r2SCAN gives CaLuNi (No. 63) a mean absorption of a small sphere in water from 700 to 1350 nm of 6.7 μm² per μm³ and a mean absorption of a small sphere in water from 400 to 700 nm of 30.4 μm² per μm³.
r2SCAN predicts that KNi₂In₉ (No. 191) has a mean absorption of a small sphere in water from 700 to 1350 nm of 3.0 μm² per μm³ and a mean absorption of a small sphere in water from 400 to 700 nm of 11.7 μm² per μm³.
r2SCAN predicts that Zr₂Cu (No. 139) has a mean absorption of a small sphere in water from 700 to 1350 nm of 4.5 μm² per μm³ and a mean absorption of a small sphere in water from 400 to 700 nm of 13.6 μm² per μm³.
r2SCAN predicts that HfSiS (No. 129) has a mean absorption of a small sphere in water from 700 to 1350 nm of 6.3 μm² per μm³ and a mean absorption of a small sphere in water from 400 to 700 nm of 12.0 μm² per μm³.
r²SCAN+rVV10 gives ZrCl (P-3m1) a mean absorption of a small sphere in water from 700 to 1350 nm of 5.3 μm² per μm³ and a mean absorption of a small sphere in water from 400 to 700 nm of 23.8 μm² per μm³.
r2SCAN gives BaRhSi (No. 62) a mean absorption of a small sphere in water from 700 to 1350 nm of 8.0 μm² per μm³ and a mean absorption of a small sphere in water from 400 to 700 nm of 20.0 μm² per μm³.
PBE gives Na₂PtIn (No. 216) (wavelength: 633, thickness: 10) a mean absorption of a small sphere in water from 700 to 1350 nm of 4.1 μm² per μm³ and a mean ε2 of the transitions between bands from 800 to 2500 nm of 27.3.
r2SCAN gives ZrMoTc₂ (No. 225) a mean absorption of a small sphere in water from 700 to 1350 nm of 2.3 μm² per μm³ and a mean absorption of a small sphere in water from 400 to 700 nm of 7.5 μm² per μm³.
r2SCAN predicts that ReSi (No. 198) has a mean absorption of a small sphere in water from 700 to 1350 nm of 7.7 μm² per μm³ and a mean absorption of a small sphere in water from 400 to 700 nm of 9.9 μm² per μm³.
PBEsol gives IrSn (No. 198) (wavelength: 633, thickness: 10) a mean absorption of a small sphere in water from 700 to 1350 nm of 3.6 μm² per μm³ and a mean ε2 of the transitions between bands from 800 to 2500 nm of 28.6.
r²SCAN+rVV10 gives Zr₂NbTc₃ (No. 164) a mean absorption of a small sphere in water from 700 to 1350 nm of 6.6 μm² per μm³ and a mean absorption of a small sphere in water from 400 to 700 nm of 7.7 μm² per μm³.
r2SCAN gives ScHf₃Ni₂ (No. 42) a mean absorption of a small sphere in water from 700 to 1350 nm of 4.5 μm² per μm³ and a mean absorption of a small sphere in water from 400 to 700 nm of 17.0 μm² per μm³.
r2SCAN predicts that LuIr₃B₂ (No. 191) has a mean absorption of a small sphere in water from 700 to 1350 nm of 4.8 μm² per μm³ and a mean absorption of a small sphere in water from 400 to 700 nm of 14.8 μm² per μm³.
r2SCAN gives MoNiSi (No. 62) a mean absorption of a small sphere in water from 700 to 1350 nm of 4.6 μm² per μm³ and a mean absorption of a small sphere in water from 400 to 700 nm of 12.8 μm² per μm³.
r2SCAN gives PdGa5 (I4/mcm) a mean absorption of a small sphere in water from 700 to 1350 nm of 2.3 μm² per μm³ and a mean absorption of a small sphere in water from 400 to 700 nm of 7.2 μm² per μm³.
r²SCAN+rVV10 gives In₄Sn (No. 166) a mean absorption of a small sphere in water from 700 to 1350 nm of 0.8 μm² per μm³ and a mean absorption of a small sphere in water from 400 to 700 nm of 3.0 μm² per μm³.
PBEsol gives V2Pd (Fmmm) (wavelength: 633, thickness: 10) a mean absorption of a small sphere in water from 700 to 1350 nm of 3.4 μm² per μm³ and a mean ε2 of the transitions between bands from 800 to 2500 nm of 54.9.
r2SCAN gives BaPd₂Si₂ (No. 139) a mean absorption of a small sphere in water from 700 to 1350 nm of 6.7 μm² per μm³ and a mean absorption of a small sphere in water from 400 to 700 nm of 34.3 μm² per μm³.
r2SCAN gives SrMgPt (No. 62) a mean absorption of a small sphere in water from 700 to 1350 nm of 5.6 μm² per μm³ and a mean absorption of a small sphere in water from 400 to 700 nm of 25.9 μm² per μm³.
r²SCAN+rVV10 predicts that GeSb (No. 164) has a mean absorption of a small sphere in water from 700 to 1350 nm of 0.8 μm² per μm³ and a mean absorption of a small sphere in water from 400 to 700 nm of 3.3 μm² per μm³.
r²SCAN+rVV10 predicts that Pd₂AuTe₃Se₃ (No. 146) has a mean absorption of a small sphere in water from 700 to 1350 nm of 2.4 μm² per μm³ and a mean absorption of a small sphere in water from 400 to 700 nm of 12.8 μm² per μm³.
r2SCAN gives BaRhSi3 (I4mm) a mean absorption of a small sphere in water from 700 to 1350 nm of 5.1 μm² per μm³ and a mean absorption of a small sphere in water from 400 to 700 nm of 19.1 μm² per μm³.
r2SCAN gives Pd₂GaSb (No. 187) (wavelength: 633, thickness: 10) a mean absorption of a small sphere in water from 700 to 1350 nm of 6.7 μm² per μm³ and a mean ε2 of the transitions between bands from 800 to 2500 nm of 25.4.
r2SCAN predicts that CaLu₂Pd₃ (No. 123) has a mean absorption of a small sphere in water from 700 to 1350 nm of 4.5 μm² per μm³ and a mean absorption of a small sphere in water from 400 to 700 nm of 39.7 μm² per μm³.